{"formula": "Al4InAs3Sb2", "sg": "Cm", "xc": "r2SCAN0", "remark": "doubtful: it includes the strain energy of another functional's geometry", "energy of mixing from In5As3Sb2 and Al5As3Sb2 in the Cm structure [meV/atom]": 7.421}